Calculations on As on Ga's site in CuAu-I ordered InGaAs2 (space group P-4m2) (In and Ga in alternate (001) planes (the real alloy is mostly random), charge +2, atom: Ga with 4 As at 2.46 to 2.56 Å, 4.2 Å from the defect) with HSE06 ΔSCF on r²SCAN geometries (remark: such values missed their lab check, which had only other elements; one k-point can split like atoms by about 0.3 eV) yield a Ga 2p core-level binding energy shift from the defect-free crystal of 0.50 eV.
With ωB97M-V/SMD//B3LYP-D4, we obtain for the intermediate in the aqueous oxidation of the Si-Si bond of Si(SiH3)(OH)2-SiH3 (a cluster model of silicon) by H2O2 with F⁻ (3 further explicit waters, etchant at 1 mol/L, its parts already together, multistep oxidation; at this point: adduct) a Wiberg bond index of the Si–Si bond to the leaving group of 0.87, an IAO partial charge of the central Si of 1.10 e and an IAO charge on the leaving Si of 0.29 e.
Calculations on the reaction Cl* + H* → HCl(g) (recombinative desorption) at the two atoms of one dimer (Si-Cl and Si-H) on H-terminated Si(001)-(2×1) apart from the reaction site, with one Ge atom in the nearest equivalent top-layer site not bonded to the reaction site (2.36 nm² surface cell) with rev-vdW-DF2//r²SCAN+rVV10 (remark: r2SCAN+rVV10 missed its lab check on barriers; a lower path may exist; no saddle was found) yield an E_act of 2.82 eV.
Calculations on the gas-phase abstraction Pt(MeCp)(CH3)3 + H → Pt(cyclo[C(CH2)CHCHCHCH])(CH3)3 + H2 with ωB97X-D3(BJ) yield a Pt Hirshfeld charge (first product) of 0.49 e, a new H-H bond length (product 2) of 0.76 Å and a Mayer bond order (MBO) of the H–H bond formed in the second product of 1.00.
With ωB97M-V//ωB97X-D3(BJ), we obtain for the gas-phase dissociation TeOF4⁻ → TeF4 + O⁻ (remark: not checked against measurements; unsure, as CCSD(T) disagrees) an E_diss at 0 K of 3.97 eV.
With r²SCAN+rVV10, we obtain for the reaction O-H* + HfCl4 → O-HfCl3* + HCl at a full inhibitor layer of butanethiol (bound by BuSH + OH* → C4H9S* + H2O; 3.1 per nm²), less one molecule per cell, on amorphous Ta2O5 with 4.7 OH/nm² (1.27 nm² supercell) (remark: not checked against measurements; one patch of a glass that a learned potential made; the slab has a lower form) a reaction energy to the adsorbed products, relative to the separated reactants of -1.05 eV.
Calculations on the asymmetric 82° (-1 3 -2)/(-1 0 1) boundary in a C54-type TiSi2 bicrystal (axes chosen with a < b < c) with r²SCAN (remark: not checked against measurements; a lower structure may exist) yield a grain boundary energy of 1.03 J/m2.
With ωB97M-V without VV10//ωB97X-D3(BJ), we obtain for gaseous BHBr2 (name: dibromoborane) (remark: not checked against measurements) a rotationally averaged electronic polarisability in the static limit of 8.59 Å³.